| formula | space group | functional | energy of formation [eV per atom] |
|---|---|---|---|
| GaCoRuZr | F-43m | GGA-PBEsol | -0.52 |